Computed values

| Formula | Case | Method | Remark | Result |
|---|---|---|---|---|
| amorphous SiO2 with 4.1 OH per nm² | intact adsorbed NbCl5, coverage 0.69 per nm² | r2SCAN on r2SCAN+rVV10 geometries | one small patch, and a learned potential made the glass; the surface is metastable, as it has a lower form | adsorbate-induced VL shift vs. the surface before adsorption 0.32 eV |
| AlCl3 adsorbed on bare GaN(10-10) | coverage 1.01 per nm², intact | r2SCAN+rVV10 | at best metastable, as a reacted form is lower in r2SCAN+rVV10 | net atoms-in-molecules (Bader) charge on the adsorbate 0.22 e; vacuum level shift upon adsorption 0.66 eV |